Simulation summary

- orthorhombic TaO2At (Cmcm, orthorhombic): r2SCAN+rVV10 me*[100] 0.27 mₑ, effective mass of electrons along the crystallographic c axis 0.42 mₑ
- monoclinic RbBeUS4 (P21/m, monoclinic): r²SCAN electron effective mass m* 2.50 mₑ
- PdH (Fm-3m): r²SCAN density of states at the Fermi level 0.22 per eV per atom
- hexagonal Y4C2TeS (P-6m2, hexagonal): r²SCAN ε″ (interband, 3 eV) 4.4, ε″ (interband, 5 eV) 8.2
- tetragonal Ag4AuF (P4/mmm, tetragonal): r²SCAN ωp 6.23 eV, root-mean-square Fermi velocity 10.9 ×10⁵ m/s, ρ·λ 14.6 ×10⁻¹⁶ Ω m², lowest Drude plasma frequency 2.79 eV, maximum plasma energy ħω_p 7.37 eV, resistivity–mean free path product along the best axis 10.6 ×10⁻¹⁶ Ω m²
- tetragonal LaBiO2Cl2 (P4mm, tetragonal): r²SCAN electron effective mass m* 0.35 mₑ
- rhombohedral CsTlV2Br8 (R-3, rhombohedral): r2SCAN+U+rVV10 absolute value of the spin moment μS at the V site (SOC included) 1.76 μ_B, total ms (with SOC) 4.00 μB per formula unit
- Mg4ZrPd5 (P4/mmm): r²SCAN density of states at the Fermi level 0.45 per eV per atom